## LaAgIn2 (I4/mmm)
DFT (r2SCAN) results
average volume per atom: 25.5 Å³/atom

## C7H17Br2MnNO4 (P2_1)
r²SCAN+rVV10 results
electron effective mass at 2° from the normal to the ab plane: 6.7 m0

## C12H12O6P2 (P21/c)
r²SCAN+rVV10 shifted to the HSE06 gap results
long-wavelength refractive index: 1.84
electronic dielectric constant: 3.38
refractive index at 589 nm: 1.91
Δn (long-wavelength limit): 0.428
birefringence (λ = 589 nm): 0.533
Abbe no.: 15

## Y4AgTe3 (Cmmm)
r²SCAN+rVV10 results
Ag 4d electron count per atom (filled states): 9.7
barycentre of the filled part of the Ag 4d band referenced to the Fermi energy: -5.36 eV
Y 4d electron count per atom (filled states): 2.2
barycentre of the filled part of the Y 4d band referenced to the Fermi energy: -2.62 eV
Te 5s electron count per atom (filled states): 1.6
barycentre of the filled part of the Te 5s band referenced to the Fermi energy: -12.56 eV

## Zr4SnC2Sb (P-6m2)
DFT (r2SCAN) results
shear elastic modulus: 66.6 GPa
Young's modulus: 172 GPa
transverse contraction ratio: 0.29
theoretical density: 7.24 g/cm³
bulk modulus: 139 GPa
universal elastic anisotropy (AU): 0.64

## NiAs-type NbS
DFT (r2SCAN) results
Im ε_inter at ħω = 3 eV: 12
Im ε_inter at ħω = 5 eV: 4.9

## Pr2Bi (I4/mmm)
r²SCAN+rVV10 results
Pr spin moment magnitude (with SOC, without 4f moments): 0.23 Bohr magnetons
net spin magnetic moment with spin-orbit coupling, excluding 4f moments: 0.92 μB per formula unit

## Zr3CuS (Cmcm)
DFT (r2SCAN) results
hyperbolic bandwidth: 0.00 eV
mean ε2 over 800–2500 nm (interband only, no Drude term): 31